Simulation summary

a (103)-oriented Sr$_{2}$Fe$_{2}$OSe$_{2}$F$_{2}$ surface (space group I4/mmm, No. 139) (outermost layer FeO, subsurface Se and, on the other side, outermost layer Se, subsurface F) was studied in DFT (r2SCAN), where its avg. surface energy γ$_{s}$ equals 0.66 J/m², its occupied surface-state energy relative to the VBM equals 0.25 eV and its mean direction-averaged surface stress (tensile positive) equals 0.9 N/m.
Within r2SCAN with HSE06 band edges, Sc-site Ho in ScGa$_{3}$N$_{4}$ (space group Cm, No. 8) (under the most favorable growth conditions for the defect) is found to have a defect formation energy at the valence band maximum (q = +1) of 0.27 eV and a defect formation energy at the valence band maximum (q = 0) of 0.53 eV.
Within r2SCAN+rVV10, a (010)-oriented Ba$_{2}$MnScS$_{5}$ surface (space group Cmc2$_{1}$, No. 36) (outermost layer S, subsurface S and Mn) is found to have a μ$_{loc}$ (topmost Mn atoms) of 3.12 Bohr magnetons.
a (01-1)-oriented Cu$_{3}$Fe$_{4}$V$_{6}$O$_{24}$ surface (space group P1, No. 1) (outermost layer O, subsurface half a plane of Cu$_{2}$O$_{2}$ and VO$_{2}$, from the bulk band edges) was studied in hybrid DFT (HSE06), where its valence band maximum below the vacuum level equals 7.98 eV.
Within DFT (r2SCAN), a (10-12)-oriented GdCuO$_{2}$ surface (space group P6$_{3}$/mmc, No. 194) (outermost layer half a plane of O, subsurface half a plane of O and CuO, from the bulk band edges) is found to have a valence band maximum below the vacuum level of 4.99 eV.
A Ca vacancy defect in CaSc$_{2}$O$_{4}$ (space group Cmcm, No. 63) was studied in r2SCAN with HSE06 band edges, where its (1+/0) charge transition level above the VBM equals 0.87 eV, its donor ionization energy (1+/0) equals 3.62 eV, its (1−/2−) charge transition level above the VBM equals 1.38 eV and its (1−/2−) charge transition level below the CBM equals 3.11 eV.
Within r2SCAN+rVV10, the (113) surface of Cu2CdSiTe2Se2 (space group Fmm2) (ending in Cu over Se and, on the other side, ending in Te over Si) is found to have an avg. surface energy γ$_{s}$ of 0.52 J/m² and a mean direction-averaged surface stress (tensile positive) of 0.4 N/m.
P on N's site next to a vacancy of Ga in wurtzite GaN (space group P63mc) was studied in hybrid DFT (HSE06) (remark: P_N–v_Ga can rearrange into a lower defect), where its defect magnetic moment μ in the q = -1 state equals 0 Bohr magnetons, its defect magnetic moment μ in the q = -2 state equals 1 Bohr magnetons and its defect magnetic moment μ in the q = -3 state equals 0 Bohr magnetons.
Within DFT (r2SCAN), a random solid solution of Sn$_{0.75}$Fe$_{0.25}$Pt$_{3}$ (space group Pm-3m, No. 221) is found to have an average sphere-integrated spin moment magnitude per Fe atom of 3.71 Bohr magnetons and an average sphere-integrated spin moment magnitude per Pt atom of 0.08 Bohr magnetons.
YIn$_{4}$Cl$_{7}$ (space group C2/m, No. 12) was studied in r2SCAN+rVV10, where its volume per atom equals 29.4 A^3/atom.
Ga on S's site in Y3GaS6 (space group Cmc21) (site 4a at 0 0.46 0.77) was studied in hybrid DFT (HSE06) (remark: further charges may be stable), where its (3+/2+) charge transition level above the VBM equals 1.44 eV, its (3+/2+) charge transition level below the CBM equals 1.66 eV, its (2+/1+) charge transition level above the VBM equals 1.56 eV, its (2+/1+) charge transition level below the CBM equals 1.54 eV, its (1+/0) charge transition level above the VBM equals 2.14 eV and its donor ionization energy (1+/0) equals 0.95 eV.
Within DFT (r2SCAN), a (100)-oriented Ba$_{2}$Y$_{2}$O$_{5}$ surface (space group C2/m, No. 12) (outermost layer O, subsurface Ba, from the bulk band edges) is found to have a valence band maximum below the vacuum level of 3.52 eV.
Within DFT (r2SCAN), a (110)-oriented GaAl$_{3}$N$_{4}$ surface (space group Pmn2$_{1}$, No. 31) (outermost layer GaN, subsurface AlN) is found to have a vertical relaxation of surface nitrogen (negative towards the centre of the slab) of -0.02 Å and a vertical relaxation of surface gallium (negative towards the centre of the slab) of -0.21 Å.
A pair made of Zn-site Li and Ga-site Al in InGaZnO$_{4}$ (space group P2/m, No. 10) (atomically ordered alloy) was studied in hybrid DFT (HSE06) (remark: shallow levels aren't counted), where its max. stable charge state equals 1 e and its lowest stable charge state q$_{min}$ equals -1 e.
Within r2SCAN with HSE06 band edges, an O vacancy defect in NZP-type RbZr$_{2}$(PO$_{4}$)$_{3}$ (36f site at (0.03, 0.2, 0.9), most favorable growth conditions for the defect) is found to have a defect formation energy at the valence band maximum (q = +2) of -4.52 eV, a defect formation energy at the valence band maximum (q = +1) of -1.05 eV, a defect formation energy at the valence band maximum (q = 0) of 1.54 eV, a defect formation energy at the valence band maximum (q = -1) of 7.18 eV and a defect formation energy at the valence band maximum (q = -2) of 13.45 eV.
A random solid solution of InGaO$_{3}$ (space group R-3c, No. 167) was studied in DFT (r2SCAN), where its average nearest-neighbor distance d(In–O) equals 2.17 Å and its average nearest-neighbor distance d(Ga–O) equals 2.04 Å.
Within DFT (r2SCAN), a (10-11)-oriented Au$_{2}$Al$_{2}$Sn surface (space group P6$_{3}$/mmc, No. 194) (outermost layer Au, subsurface Al) is found to have a workfunction of 4.29 eV.
Within r2SCAN+rVV10, the (100) surface of C6H15NO8 (space group P21) (ending in H (out of HO) over H, O (out of HO) and H, from the bulk band edges) is found to have an electron affinity χ of 1.57 eV.
Within DFT (r2SCAN), a (10-1)-oriented Zn$_{2}$GeSiN$_{4}$ surface (space group P2$_{1}$, No. 4) (outermost layer N (out of ZnN), subsurface Zn (out of ZnN) and Zn) is found to have a surface energy per unit area of 2.68 J/m².
Ti-site Y in anatase TiO$_{2}$ was studied in DFT (r2SCAN), where its acceptor ionization energy (0/1−) equals 0.26 eV.
N-site Cl in orthorhombic Ta$_{3}$N$_{5}$ (8f (0, 0.05, 0.12)) was studied in DD-RSH-CAM (remark: further charges may be stable), where its (2+/1+) charge transition level above the VBM equals 2.34 eV, its (2+/1+) charge transition level below the CBM equals 0.01 eV, its (1+/0) charge transition level above the VBM equals 2.35 eV and its donor ionization energy (1+/0) equals 0.00 eV.
Within DFT (r2SCAN), the (110) surface of KNa2BN2 (space group I4/mmm) (ending in half a plane of Na over KBN2, from the bulk band edges) is found to have an electron affinity χ of -0.57 eV.
A pair made of N-site O and Si-site C in β-Si$_{3}$N$_{4}$ (space group P6$_{3}$/m, No. 176) was studied in hybrid DFT (HSE06) (remark: C_Si–O_N(-7) can rearrange into a lower defect; the host may rearrange around C_Si–O_N(-7); C_Si–O_N(-7) may not be converged; some electrons of C_Si–O_N(-7) may be the host's own; shallow levels aren't counted), where its lowest stable charge state q$_{min}$ equals -7 e.
Se-site F in 3R-WSe$_{2}$ (at (0, 0, 0.25), Wyckoff 3a) was studied in r2SCAN+rVV10 with HSE06 band edges, where its number of unpaired spins in charge state +1 equals 0.00, its number of unpaired spins in charge state 0 equals 1 and its number of unpaired spins in charge state -1 equals 0.00.
Zn-site Al in Zn$_{2}$TeS (space group Cm, No. 8) (Wyckoff site 2a, (x, y, z) = (0, 0, 0), atomic chemical potentials minimizing the defect formation energy) was studied in r2SCAN with HSE06 band edges, where its defect formation energy at the valence band maximum (q = +1) equals -0.75 eV, its defect formation energy at the valence band maximum (q = 0) equals 1.32 eV and its defect formation energy at the valence band maximum (q = -1) equals 3.49 eV.
a (100)-oriented LaBiIn$_{2}$Se$_{4}$ surface (space group P2/m, No. 10) (outermost layer half a plane of BiIn, subsurface Se) was studied in r2SCAN+rVV10, where its surface energy per unit area equals 0.37 J/m².
A pair made of B-site Mg and B-site C in h-BN (space group P6$_{3}$/mmc, No. 194) was studied in hybrid DFT (HSE06), where its binding energy (C$_\text{B}^{1+}$ + Mg$_\text{B}^{0}$ ⇌ (C$_\text{B}$–Mg$_\text{B}$)$^{1+}$, isolated defects minus complex) equals 1.02 eV and its binding energy (C$_\text{B}^{1+}$ + Mg$_\text{B}^{1-}$ ⇌ (C$_\text{B}$–Mg$_\text{B}$)$^{0}$, isolated defects minus complex) equals 1.82 eV.
Within DFT (r2SCAN), the (111) surface of CaAu3Ga (space group Pa-3) (ending in 3 Au over 3 Ca) is found to have a workfunction of 3.49 eV.
A pair made of Hf-site Zr and O-site S in m-HfO$_{2}$ was studied in DFT (r2SCAN), where its (4+/2+) charge transition level above the VBM equals 0.64 eV, its (2+/0) charge transition level above the VBM equals 1.23 eV and its acceptor ionization energy (0/1−) equals 4.50 eV.
a (0001)-oriented Pr$_{3}$TiSb$_{5}$ surface (space group P6$_{3}$/mcm, No. 193) (outermost layer half a plane of TiSb$_{2}$, subsurface Pr$_{3}$Sb$_{3}$) was studied in r2SCAN+rVV10, where its average surface stress (f$_{xx}$ + f$_{yy}$)/2 (positive in tension) equals 0.2 N/m.
Within r2SCAN+rVV10 with HSE06 band edges, CdInPSe (space group R3m, No. 160) is found to have a p-type doping limit above the VBM of 0.51 eV and an n-type Fermi-level limit below the conduction band edge of -0.47 eV.
Within r2SCAN with HSE06 band edges, Al on Ti's site in CaTi2O5 (space group Pbam) (site 4e at 0 0 0.24) (remark: further charges may be stable) is found to have an acceptor ionization energy (0/1−) of 1.10 eV and a (0/1−) charge transition level below the CBM of 3.19 eV.